Computed values

PBEsol+DMFT run on C40 VSi2 (P6422), (11-20) surface, 5.3 Å film finished: largest local d moment surviving at long times in the paramagnet = 0.692 Bohr magnetons, largest instantaneous d-electron local moment = 1.994 Bohr magnetons, quasiparticle mass enhancement factor m*/m_b = 1.347